crystal; space group; case; method; result
scheelite ZrGeO4; -; +2.25% shear strain between [100] and [001]; HSE06; theoretical electronic band gap 5.84 eV
Co6LiZnGa4; I4/mmm; -; PBEsol; DOS within ~0.4 eV of EF 0.896 states/eV per atom